Computed values

formula  symmetry  system  functional  remark  result
scandium  P63/mmc  cleavage fracture on (01-12) planes  r2SCAN  this method missed its lab check; a lower, probably false magnetic state was set aside; leaves out plastic flow and lattice trapping  Griffith K_Ic for the least tough crack-front direction 0.439 MPa m^0.5; Griffith fracture toughness K_Ic (max. over crack front orientations) 0.455 MPa m^0.5
amorphous 2:1:3 indium-gallium-zinc oxide  -  O atom (bonded to 1 In and 3 Zn; 2.84 Å from the defect) at an O vacancy holding one H (charge -1; as H on metal; the missing O was bonded to 2 In and 2 Zn; nearest metals Zn at 1.5 Å, In at 1.7 Å, Zn at 2.1 Å, In at 2.5 Å and In at 3.5 Å)  r2SCAN  not checked against measurements; a learned potential made the glass; it may ionize in a larger cell; metals trap two of the electrons, and in HSE06 such forms are almost never as stable as charge +1; without the cell's charged background, about 0.2 eV higher per unit of positive charge; with the core hole its sign may differ  O 1s binding energy shift in the initial-state approximation, relative to the O mean in the pristine film 0.20 eV; initial-state contribution to the O 1s binding energy shift, referenced to the same atom with no defect present -0.21 eV
scandium trialuminide  Pm-3m  yttrium replacing scandium  optB86b-vdW on r2SCAN geometries  not checked against measurements  heat of solution of yttrium (references: bulk Y and bulk Sc) 0.24 eV
Ru_Si defect 5.0 Å beneath the Ni/Si-terminated (010) surface of NiSi  -  axis convention b < a < c  r2SCAN+rVV10 on rescaled rev-vdW-DF2 geometries  the same calculation in rev-vdW-DF2 missed its lab check on pure metals  substitution energy E_sub (Ru on the Si site, elemental solid reference states) 2.86 eV
gas-phase dissociation Ti(NMe2)3(SMe)⁻ → Ti(NMe2)2(SMe)⁻ + NMe2  -  -  ωB97M-V//ωB97X-D3(BJ)  not checked against measurements  dissociation energy at 0 K 3.60 eV
oxygen vacancy near the interface between nitrided SiO2 and the polar faces of 4H-SiC  -  0.4 Å into the amorphous SiO2 from interface 1, the Si face, (0001), of 4H-SiC against nitrided SiO2, total charge 0, reaction: Si-Si + HF → Si-F + H-Si  RPBE + transition-state theory with a kT/h prefactor  one path at one site in one model; may include a change elsewhere in the stack; not checked against measurements  order of magnitude, log10(k/s⁻¹), of the forward rate with zero-point vibrational energy correction at 125 °C 0.6; order of magnitude, log10(k/s⁻¹), of the forward rate with zero-point vibrational energy correction at 400 °C 5.9; log10 k_−1 (k_−1 in s⁻¹, reverse step, ZPE-corrected) at 125 °C -11.5; log10 k_−1 (k_−1 in s⁻¹, reverse step, ZPE-corrected) at 400 °C -1.3
the reaction HCN* → CH* + N* on Si-terminated tetragonal WSi2(112) precovered with 12.1 N per nm²  -  1.24 nm² cell  harmonic transition-state theory on rev-vdW-DF2  this method missed its lab check on clean surfaces' barriers; the layer has a lower arrangement that the search missed; the barrier may be too high, as the path starts above the reactants' lowest state; the saddle has no imaginary mode on a rigid slab; the surface itself rearranges; counts from the reactant's rearranged layer; the top may be too high, as its layer is in a higher form than the reactant's; may include a further rebuilding of the surface; a lower path, on which other bonds change too, may exist; the barrier may be too low, as DFT didn't follow the whole path; any barrier to entering the layer is left out  log₁₀ of the reaction probability per gas-surface collision at 300 °C, without blocking by the layer -2.3
Pd2Si  P-62m  Zn migration by the vacancy mechanism, on Pd's site, paired with a vacancy of Pd  optB86b-vdW on r2SCAN geometries  not checked against measurements  solute–vacancy binding energy (positive = attractive) 0.12 eV
clean W(110) surface  -  Hf atom (bonded to 3 N and C, and to 3 W of the surface) of intact adsorbed HfCp(NMe2)3, adsorbed at an areal density of 0.88/nm²  r2SCAN ΔSCF on r2SCAN+rVV10 geometries  its lab check passed, but had no case like this; partly dissociated, with a bond stretched by over 18%; its calibration, in a metal, may not carry over; less sure for a transition metal in a compound  Hf 4f7/2 core-level binding energy relative to EF (calibrated against one experimental peak) 14.99 eV
Ge wet-etch step modeled by Ge-Ge cleavage of the Ge(GeH3)(OH)2-GeH3 cluster with F⁻(aq)  -  associative attack at 1 molar etchant, with 2 more water molecules included explicitly  ωB97M-V/C-PCM//B3LYP-D4  this method missed its lab check  ΔG(separated reactants → product complex) at 25 °C 0.5 kJ/mol
ZrSiO4  I41/amd  Y on Zr's site next to a vacancy of O, in its lowest form at each charge  r2SCAN  not checked against measurements  relaxation volume for q = -1, EF at the VBM 4.2 Å^3; relaxation volume in charge state -1 with the Fermi level at the conduction band minimum -0.2 Å^3; biaxial strain coefficient of the formation energy ((001) plane, tensile strain positive) in charge state -1, Fermi energy at the valence-band maximum -76 meV/%; dE_f/dε for uniaxial stress ∥ [100] (ε > 0 in tension, q = -1, EF = E_VBM, min. over orientations) -51 meV/%; strain coefficient of the formation energy (tension positive) for uniaxial loading along [100] with free lateral relaxation, most positive over orientations, charge -1, Fermi level at EV -22 meV/%
a Ge vacancy near the interface of SiO2 on Si0.75Ge0.25(110) strained to Si  -  2.8 Å into the Si0.75Ge0.25 from interface 1, at a site bonded to 4 Si  HSE06  one site in one model; one charge is only metastable; a nearby site is lower; a lower state of another sort isn't counted; includes a wider rearrangement of the stack; not converged with the cell's size; this method missed its lab check; includes rebonding  defect transition level above the valence band of Si0.75Ge0.25 for charge +1 → 0, without lattice relaxation after the transition -0.02 eV; E_rel (q: +1 → 0, after the vertical transition) 0.62 eV; configuration-coordinate difference ΔQ between the +1 and 0 charge states 20.6 amu^½ Å
the gas-phase silylation Ta((CH3)3CN)(N(CH3)2)3 + SiHCl3 → Ta((CH3)3CN)(N(CH3)2)2(SiCl3) + HN(CH3)2  -  -  transition-state theory with Eckart tunneling on ωB97M-V//ωB97X-D3(BJ)  not checked against measurements; one step's saddle wasn't found in DFT  log10 of the fraction of collisions leading to reaction at 100 °C (high-pressure limit) -13.0; log10 of the fraction of collisions leading to reaction at 200 °C (high-pressure limit) -11.5; log10 of the fraction of collisions leading to reaction at 300 °C (high-pressure limit) -10.5; log10 of the fraction of collisions leading to reaction at 400 °C (high-pressure limit) -9.7
decomposition of adsorbed CCN to adsorbed CN and adsorbed atomic carbon on the Pt(111) surface  -  -  r2SCAN+rVV10//rev-vdW-DF2  the same calculation in rev-vdW-DF2 missed its lab check  energy barrier for the surface reaction from the adsorbed initial state 1.29 eV
conversion of one adsorbed N2H4 to 2 adsorbed NH2 species on the ruthenium (0001) surface precovered by PF3 at an areal density of 2.9 per nm²  -  1.02 nm² surface supercell  harmonic transition-state theory on optB88-vdW//rev-vdW-DF2  the same calculation in rev-vdW-DF2 missed its lab check on clean surfaces' barriers; any barrier to entering the layer is left out  log₁₀ of the reaction probability per gas-surface collision at 300 °C, without blocking by the layer 0.0
a-In-Ga-O (cation ratio In:Ga = 2:1)  -  O atom (bonded to 1 In and 2 Ga at 1.84 to 2.17 Å), pristine, quenched model 7  r2SCAN  such values missed their lab check; a learned potential made the glass  ¹⁷O NMR quadrupolar coupling parameter C_Q 4.56 MHz; electric field gradient asymmetry parameter 0.62
intermediate along the protonolysis pathway Mo(CH2CHCH2)4(g) + HI(g) → Mo(CH2CHCH2)3I(g) + CH3CHCH2(g)  -  singlet PES, new H–C bond alongside the initial Mo–C bond, without any other reacting bonds  PW6B95-D3(BJ)//ωB97X-D3(BJ)  not checked against measurements  enthalpy minus the summed enthalpies of the isolated reactants, all at 298 K 20.7 kJ/mol
ZnO (P63mc) with Bi on 1.39% of the Zn sites (5.9×10²⁰ cm⁻³)  -  periodic array of neutral dopants, at the undoped r2SCAN lattice, no spin-orbit coupling  TASK on r2SCAN geometries  not checked against measurements  centroid of the Bi p resonance in the conduction band relative to E_VBM 4.14 eV; bottom of the Bi p level in the conduction band (above the valence band edge) 4.10 eV; top of the Bi p level in the conduction band above the valence band edge 4.23 eV; Bi p-level occupancy in the conduction band 0.0 %; share on Bi of the Bi p level in the conduction band 31 %
N dangling bond back-bonded to two Si with F added, near the interface of Si3N4 with the polar faces of Al0.25Ga0.75N  -  1.8 Å inside the a-Si3N4 layer, measured from interface 2 with the N-face (000-1) of Al0.25Ga0.75N  HSE06  one site in one model; shallow levels aren't counted; a lower structure may be missing; the passivant doesn't stay bonded at the defect; the defect moves or rebonds away from this site; a nearby site is lower; a lower state of another sort isn't counted; the carrier is trapped on other atoms nearby  equilibrium charge state with EF = E_VBM of Al0.25Ga0.75N 1 e; q (EF at Al0.25Ga0.75N CBM) -2 e
SiHMe3 adsorbed on Si(111), with one CH3 on each top Si atom  -  not dissociated, surface concentration 0.87E14 cm-2  HSE06-D3//r2SCAN+rVV10  not checked against measurements  adsorption energy E_ads (negative = exothermic) -0.31 eV
Mg3CdTe4  P-43m  Na on Cd's site, an ordered alloy  HSE06  -  dNN(Na–Te) at q = +1 2.84 Å; displacement of Na from the lattice site in charge state +1 0.76 Å; dNN(Na–Te) at q = 0 2.94 Å; displacement of Na from the lattice site in charge state 0 0.01 Å
single Hf adatom at a close-packed step on the V(110) surface  -  -  r2SCAN+rVV10  this method missed its lab check on metal adatoms  adsorption energy of the adatom attached to the step from the lower terrace, free-atom reference (negative = bound) -6.582 eV
alpha-quartz germania  -  yttrium replacing germanium complexed with nitrogen replacing oxygen, lowest-energy structure taken separately for each charge  HSE06  the supercell may bias an open shell's anisotropy; not checked against measurements  lowest principal elastic dipole moment at charge 0 (positive sign: defect expands the lattice) -0.6 eV; intermediate principal elastic dipole component, charge 0 (sign convention: positive = expansive) 4.7 eV; maximum eigenvalue of the elastic dipole tensor Pij for q = 0 (positive = expansive) 12.5 eV
(001)-oriented monoclinic HfO2 after surface hydroxylation (7.6 × 10¹⁴ OH/cm² in bridging sites)  -  Hf atom (in C7H11HfN; bonded to N and 5 C, and to 3 O of the surface) of the adsorbed product of the step O-H* + O-Hf(C5H5)(NMe2)2* → (O)2Hf(C5H5)(NMe2)* + HNMe2 (earlier: HfCp(NMe2)3 binds at O-H and loses NMe2 as HNMe2), adsorbed at an areal density of 0.95/nm²  PBEsol ΔSCF on r2SCAN+rVV10 geometries  its lab check passed, but had no case like this; its calibration, in a metal, may not carry over; the product may have lower forms; less sure for a transition metal in a compound  Hf 4f7/2 BE (vs. E_vac of the adsorbate-free surface, one-point calibration to experiment) 21.04 eV
AlN(10-10), with one OH on each top Al and one H on each top N  -  W atom (in F5W; bonded to 5 F, and to O of the surface) of the adsorbed product of the step O-H* + WF6 → O-WF5* + HF, coverage 1.08 per nm²  r2SCAN ΔSCF on r2SCAN+rVV10 geometries  its lab check passed, but had no case like this; the surface is metastable, as it has a lower form; its calibration, in a metal, may not carry over; the product may have lower forms; less sure, as electrons probably drifted into a level that the hole pulls down; functionals disagree widely; less sure for a transition metal in a compound  W 4f7/2 BE (vs. E_vac of the adsorbate-free surface, one-point calibration to experiment) 42.71 eV
normal near-interface Si-Si bond with F introduced at the site in model 2 of the SiO2/Si(001) stack  -  located in Si, interface 1 at a distance of 1.9 Å  HSE06  one site in one model; not checked against measurements  binding energy of F relative to a free F atom (positive if bound), charge state +1 before and after binding 6.01 eV; binding energy of F relative to a free F atom (positive if bound), charge state 0 before and after binding 3.61 eV; Eb vs. free F atom (EF = EV of Si, positive if bound) 4.67 eV; E_bind (isolated F atom reference, EF = EV + Eg/2 of Si, > 0 if bound) 4.11 eV
corundum (aluminum oxide)  -  vacant aluminum site complexed with carbon replacing aluminum, charge +1, spin 3/2, about C1 symmetry, nucleus: C with 3 O at 1.28 to 1.29 Å, part of the defect, 6.88 Å from the atom with the most spin  HSE06  a state with opposed spins is lower; the ground state is unsure  principal ¹³C hyperfine coupling constant of smallest magnitude -0.11 MHz; intermediate-magnitude principal value of the ¹³C hyperfine tensor -0.44 MHz; ¹³C hyperfine tensor eigenvalue with the largest absolute value 0.58 MHz; core-polarization contribution to the ¹³C isotropic hyperfine coupling constant 0.00 MHz
reaction H2* → 2 H* on Si-terminated TaSi2(10-12) precovered with 15.7 H per nm²  -  1.53 nm² surface supercell  rev-vdW-DF2  the layer has a lower arrangement that the search missed; the surface itself rearranges; counts from the reactant's rearranged layer; the search may have missed a lower arrangement of the layer; DFT didn't follow the whole path  transition-state H–H bond length for the bond being broken 0.78 Å; transition-state imaginary-mode wavenumber with immobile slab atoms, sign dropped 485 1/cm; net Bader charge of the adsorbate at the transition state -0.03 e; zero-point energy contribution to the forward activation barrier 0.08 eV
a-In-Zn-O (cation ratio In:Zn = 5:1)  -  O atom (bonded to 3 In and 1 Zn; 2.89 Å from the defect) at an O vacancy holding two H (charge +2; as one H on metal and a hydroxyl; the missing O was bonded to 3 In; nearest metals In at 2.0 Å, In at 2.1 Å, In at 2.3 Å, Zn at 3.4 Å and In at 3.6 Å)  r2SCAN  such values missed their lab check; a learned potential made the glass  ¹⁷O NMR quadrupolar coupling parameter C_Q -2.14 MHz; electric field gradient asymmetry parameter 0.87
4H-silicon carbide  P63mc  vacant silicon site complexed with gallium replacing silicon, hexagonal–hexagonal Si site pair, spin magnetic moment 1 μB at charge 0 and 2 μB at charge -1, in a higher-lying local minimum at charge -1  HSE06  the same atoms are lower as another defect; may be a broken-symmetry spin state; the spin is unsure; the pair isn't bound at some charges; such barriers missed their lab check, and real ones can be far lower  classical hole capture barrier at charge -1 from the configuration coordinate diagram 0.29 eV; Marcus activation energy for hole capture by the defect in charge state -1 0.16 eV
vacancy of In beside an adatom of H in free-standing monolayer InSe  -  -  rev-vdW-DF2  such values missed their lab check  acceptor level (1-/0) above Ev 1.81 eV; acceptor level (1-/0) below Ec -0.34 eV; (0/-1) charge transition level relative to the vacuum level -4.35 eV; double acceptor level (2-/1-) above Ev 2.11 eV; double acceptor level (2-/1-) below Ec -0.65 eV; (-1/-2) charge transition level relative to the vacuum level -4.04 eV
the gas-phase silylation RhCl3 + SiH2Cl2 → Rh(SiHCl2)Cl2 + HCl  -  -  ωB97X-D3(BJ)  a ground state's spin is unsure  entropy of reaction at 298 K and 1 bar -18.3 J/(mol K); ZPE correction to ΔH_rxn -4.3 kJ/mol